compound  symmetry  system  theory  result
In3Ga2Al3N8  Pm  -  MACE-MPA-0 (machine-learned potential)  formation energy -0.61 eV per atom
AuCoZrLa  Amm2, no. 38  -  PET-OMat-S (machine-learned potential)  volume 21.6 Å³ per atom
NbTa5N6  Cm, no. 8  +1% uniaxial deformation along [100]  DFT (PBEsol)  energy relative to the unstrained cell 1.580 meV/atom; uniaxial stress, positive in tension 4.367 GPa
CuNi2Co  P3m1, no. 156  -  MACE-MPA-0 (machine-learned potential)  formation energy 0.04 eV per atom